Computed values

Crystal, System, Theory, Shortest bond from adsorbate C to surface Ru [Å], Shortest bond from adsorbate O to surface Ru [Å], C-H bond length within the adsorbate [Å], C-O bond length within the adsorbate [Å], O-H bond length within the adsorbate [Å]
CH2OH on chd-precovered Ru(10-15) (1.2 chd/nm²), "1.69 nm² cell, chd: 1,3-cyclohexadiene", rev-vdW-DF2, 2.09, 2.23, 1.10, 1.47, 0.99